Task: estimate the HSE06 hybrid DFT result for tetragonal CdNaAgSiS4 (I-4, #82).
Answer: lowest zone-centre optic mode frequency (negative when imaginary) 46.62 cm^-1

Task: estimate the AM05 result for cubic caesium arsenide (Cs3As) (Fm-3m, #225).
Answer: lowest zone-centre optic mode frequency (negative when imaginary) 40.84 cm^-1

Q: What does DFT (PBEsol) give for GaBP2 (P-4m2) (+1.2% biaxial strain in the (110) plane)?
A: The lowest zone-centre optic mode frequency (negative when imaginary) is 163.6 cm^-1, the lattice thermal conductivity at 300 K, averaged over x, y and z is 72.85 W m⁻¹ K⁻¹, the lattice thermal conductivity perpendicular to the c axis at 300 K is 80.82 W m⁻¹ K⁻¹, the lattice thermal conductivity κ_L along c at 300 K is 56.90 W m⁻¹ K⁻¹ and the average lattice thermal conductivity of the isotopically pure crystal at 300 K is 79.48 W m⁻¹ K⁻¹.

Task: estimate the AM05 result for trigonal bismuth oxysulfide (Bi2O2S) (P-3m1, #164) ((0001) plane strained biaxially by -2%).
Answer: lowest zone-centre optic mode frequency (negative when imaginary) 72.96 cm^-1